Simulation summary

W2V2S5Se3 (P3m1) by vdW-DF2 => density of states within about 0.4 eV of the Fermi energy 0.225 states/eV per atom, spin polarisation of the electronic states near the Fermi level -45.34 %, largest local magnetic moment (spin contribution) 1.068 μB
Nb5V3C3N5 (P3m1), Hf substituting for Nb (site 1 of 5), 5% Hf by DFT (LDA) => density of states within about 0.4 eV of the Fermi energy 0.545 states/eV per atom
Ba2Pd6AlAs (R-3m), gallium substitutional on aluminum (Ga_Al), 1 in 4 by vdW-DF2 => density of states within about 0.4 eV of the Fermi energy 0.375 states/eV per atom
LaU3As4 (Pm-3m) by r2SCAN+SOC => density of states within about 0.4 eV of the Fermi energy 1.050 states/eV per atom